With r2SCAN+rVV10, we obtain for Pt$_{4}$Cu$_{3}$Sn (I4/mmm) an average volume per atom of 14 Å3/atom.